First-principles data

Compound  Theory  Slip-plane APB energy [mJ/m²]  Cross-slip plane antiphase boundary energy [mJ/m²]  Relative lattice constant change Δa/a due to the solute [%]
Ni3Al alloyed with 4.5% Li occupying Al sites  Ours   (PBE)  114  53  -0.177